1. Pb3ZrTi2O9 [P4mm], +2% biaxial strain in the (001) plane: GGA-PBEsol volume 13 Å3/atom
2. InAlMgO4 [R3m]: GGA-PBEsol volume 11 Å3/atom